DFT results

Sc$_2$ZnO$_4$ (R3m), point defect V$_{\mathrm{Sc}}^{×}$ (6-fold site), 28-atom cell, from the pure elements by r2SCAN+D3(BJ) -> E$_{form}$ 13.77 eV
Ba$_2$SrInO (P4/mmm), point defect Y$_{\mathrm{Ba}}$, 1 in 12 by PBEsol -> density of states within about 0.4 eV of the Fermi energy 0.618 states/eV per atom
GaB4As2P2Sb (P1) by B3LYP (remark: doubtful: it includes the strain energy of another functional's geometry) -> mixing enthalpy with respect to I-4 GaB$_4$P$_4$Sb and I-4 GaB$_4$As$_4$Sb 3.867 meV atom⁻¹
ordered WSSe$_{0.5}$Te$_{0.5}$ (Cm), 2D slab, 1 layer by r2SCAN+D3(BJ) (remark: doubtful) -> electron affinity (EA) 4.04 eV